First-principles data

## orthorhombic Mg2Na4SeS3 (#42), +1.5% uniaxial strain along [010]
PET-OMat-S (machine-learned potential) results
energy difference ΔE with respect to the unstrained lattice: 0.674 meV/atom
uniaxial tensile stress (negative in compression): 0.576 GPa

## wurtzite GaN, +0.5% uniaxial strain along [11-20]
Stillinger-Weber (force field) results
energy difference ΔE with respect to the unstrained lattice: 0.251 meV/atom
uniaxial tensile stress (negative in compression): 1.408 GPa

## hcp Al (#194), -0.5% biaxial strain in the (0001) plane
EAM (force field) results
energy difference ΔE with respect to the unstrained lattice: 0.393 meV/atom
direction-averaged in-plane stress σip (positive for tension): -0.746 GPa

## tetragonal YOCl (#129), +4.5% biaxial strain in the (110) plane
PET-OMat-S+D3(BJ) (machine-learned potential) results
energy difference ΔE with respect to the unstrained lattice: 30.54 meV/atom
direction-averaged in-plane stress σip (positive for tension): 5.831 GPa